Calculations on wurtzite Zn0.67Mg0.33O with Na on 8.33% of the cation sites and compensating vacancies on 4.17% of the O sites (stress-free, one quasi-random Zn28Mg16Na4O46 cell) with r2SCAN+rVV10 yield a mean Bader charge of Zn of 1.26 e, a mean Bader charge of Mg of 1.73 e, a mean Bader charge of Na of 0.85 e and a mean Bader charge of O of -1.45 e.
With r2SCAN+rVV10, we obtain for wurtzite ZnO with Na on 8.33% of the cation sites and compensating vacancies on 4.17% of the O sites (stress-free, one quasi-random Zn44Na4O46 cell) a mean Bader charge of Zn of 1.27 e, a mean Bader charge of Na of 0.86 e and a mean Bader charge of O of -1.29 e.
With r2SCAN+rVV10, we obtain for rock salt ZnO with La on 12.5% of the cation sites and compensating vacancies on 6.25% of the cation sites (stress-free, one quasi-random Zn39La6O48 cell) a mean Bader charge of Zn of 1.31 e, a mean Bader charge of La of 2.08 e and a mean Bader charge of O of -1.32 e.